Computed values

r²SCAN run on Zr2TiPt9 (P-3m1) finished: near-Fermi-level density of states (DOS, window half-width ≈ 0.4 eV) = 0.429 states/eV per atom, mixing energy relative to TiPt₃ and ZrPt₃ in the Pm3̄m structure = 8.023 meV per atom
r²SCAN run on Sc₁₀Sb₃Te₃ (P6̄2m), Bi-on-Sc substitution (next to 3 Sb, 2 Sc and 3 Te), substituted fraction x = 1/20 finished: near-Fermi-level density of states (DOS, window half-width ≈ 0.4 eV) = 0.758 states/eV per atom
PBEsol+D3(BJ) run on Ga₄PSb₃ (R3m) finished: near-Fermi-level density of states (DOS, window half-width ≈ 0.4 eV) = 0.057 states/eV per atom
PBEsol run on Ni₅Pt₃ (C2/m), Ga-on-Pt substitution (site 2 of 2), substituted fraction x = 1/9 finished: near-Fermi-level density of states (DOS, window half-width ≈ 0.4 eV) = 1.419 states/eV per atom, spin polarization near E_F = -49.04 %, total magnetic moment per cell = 10.97 μ_B, maximum local spin moment = 0.725 μ_B